DFT results

MgCd<sub>3</sub>Te<sub>4</sub> (P-43m) was studied in AM05, where its V/N equals 34.4 Å³/atom.
Within r2SCAN+SOC, Ti<sub>2</sub>WC<sub>2</sub> (R3m) is found to have a DOS within ~0.2 eV of E<sub>F</sub> of 0.221 states/eV per atom.
RuPdSi (F-43m) was studied in SCAN, where its V/N equals 14.6 Å³/atom.
Ta3Mn2Fe (P4/mmm) was studied in DFT (r2SCAN), where its net magnetic moment μ equals 0.14 μB/atom.